* α-quartz silicon(IV) oxide in P3_221, Hf–H defect pair (Hf_Si–H_i), charge 0, spin 1/2, about C1 symmetry, nucleus: O with 2 Si at 1.61 to 1.62 Å, 2.33 Å from the atom with the most spin, mean of 2 alike: DD-PBE0 on HSE06 geometries (remark: this charge is never the stable one) ¹⁷O hyperfine coupling (Axx + Ayy + Azz)/3 -17.8 MHz, ¹⁷O axial hyperfine parameter b with A∥ = a + 2b -4.72 MHz, ¹⁷O quadrupole coupling constant -5.42 MHz, atomic spin population (Voronoi partitioning) 0.024 electrons
* m-hafnium(IV) oxide, Sn incorporated on the Hf sublattice, charge +1, spin 1/2, about C1 symmetry, nucleus: O with 3 Hf at 2.03 to 2.16 Å, 2.82 Å from the atom with the most spin: r²SCAN on HSE06 geometries (remark: in a test radical the isotropic part was over 25% off the all-electron value) ¹⁷O hyperfine coupling (Axx + Ayy + Azz)/3 -10.0 MHz, ¹⁷O axial hyperfine parameter b with A∥ = a + 2b -11.3 MHz